Calculated properties

Formula & Case & Method & Remark & ⁶⁷Zn quadrupolar coupling constant C_Q [MHz] \\
\hline
amorphous InZnO_x (In/Zn = 1/3) & Zn atom (bonded to 5 O; 3.41 Å from the defect) at an O vacancy with one H 3.9 Å away (charge -1; as H on metal; the missing O was bonded to 1 In and 3 Zn; the metals nearest to the vacant site are Zn at 1.5 Å, Zn at 1.7 Å, Zn at 1.8 Å, Zn at 2.6 Å and Zn at 2.9 Å) & HSE06 on r2SCAN geometries & such values missed their lab check; a learned potential made the glass; metals trap two of the electrons, and in HSE06 such forms are almost never as stable as charge +1 & 10.2 \\